Calculated properties

r2SCAN+rVV10 run on alpha-cristobalite SiO₂ (101) surface carrying 4.9 × 10¹⁴ single silanols/cm², band of the O-H stretch of hydrogen-bonded OH bonded to Si (the higher in wavenumber of 2 such; one mode per cell) at the reacting site after the step O-SiMe3* + SiH2(NEt2)2 → O-SiH2(NEt2)* + SiMe3(NEt2) (earlier: SiMe3(NMe2) binds at O-H and loses NMe2 as HNMe2), 1.6 nm² cell (remark: such values missed their lab check in r2SCAN+rVV10; the product may have lower forms; rough for a hydrogen-bonded group) finished: anharmonic wavenumber (Morse estimate) = 3342 cm-1